Simulation summary

α-titanium in P63/mmc by SevenNet-l3i5 (machine-learned potential) → energy relative to the body-centred cubic (bcc) structure -33.60 meV atom⁻¹